DFT results

Task: estimate the transition-state theory on rev-vdW-DF2//r2SCAN+rVV10 result for the reaction C2H5S2* → C2H4S + S* + H* at a full inhibitor layer of 1,2-ethanedithiol (bound by ethanedithiol + OH* → C2H5S2* + H2O; 3.3 per nm²) on non-crystalline HfO2 with 6.7 surface OH groups per square nanometer (1.19 nm² supercell) (remark: r2SCAN+rVV10 missed its lab check on layers' densities and losses; one patch of a glass that a learned potential made; the loss may only thin the layer; with estimated vibrations).
Answer: log10 of the net turnover frequency in s⁻¹ at 150 °C, neglecting competing reactions -11.4, log10 of the net turnover frequency in s⁻¹ at 250 °C, neglecting competing reactions -6.6, log10 of the net turnover frequency in s⁻¹ at 350 °C, neglecting competing reactions -3.3 and log10 of the net turnover frequency in s⁻¹ at 450 °C, neglecting competing reactions -1.0

Task: estimate the HSE06-D3(BJ)//r2SCAN+rVV10 result for the reaction O-H* + MoCl5 → O-MoCl4* + HCl at a full inhibitor layer of benzoic acid (bound by PhCOOH + OH* → C7H5O2* + H2O; 3.4 per nm²) on amorphous SiO2 with 4.1 OH per nm² (1.45 nm² cell) (remark: not checked against measurements; one patch of a glass that a learned potential made; the slab has a lower form).
Answer: ΔEr for forming the adsorbed products from the non-interacting reactants 0.52 eV and overall reaction energy, separated reactants to separated products 0.92 eV